Computed values

At the r²SCAN level, Mo on Si's site at the 90° Shockley partial in silicon (Si) (Fd-3m, #227) (Burgers vector 1/6⟨112⟩, line along ⟨110⟩, glide plane (111), core structure: glide set, with the single-period reconstruction, one defect per 15.4 Å of line) (remark: this method missed its lab check) shows a segregation energy from the bulk (charge state 0) to the dislocation core (charge state -1), Fermi level at mid-gap, sign chosen so that positive means attraction of 1.07 eV, a binding energy to the dislocation in charge state 0 (positive = attractive) of 1.06 eV and a binding energy to the dislocation in charge state -1 (positive = attractive) of 1.50 eV.

At the r²SCAN level, Cr on Si's site at the C core of the basal 30° Shockley partial in silicon carbide (SiC) (P63mc, #186) (4H polytype, Burgers vector 1/3⟨1-100⟩, line along ⟨11-20⟩, glide plane (0001), core structure: glide set, with its core atoms paired along the line, one defect per 12.3 Å of line) (remark: this method missed its lab check in Si) shows a defect–dislocation interaction energy, attraction counted as positive, Fermi energy 0.44 eV above the valence band edge of 0.49 eV and a defect–dislocation interaction energy, attraction counted as positive, Fermi energy 1.85 eV above the valence band edge of 0.95 eV.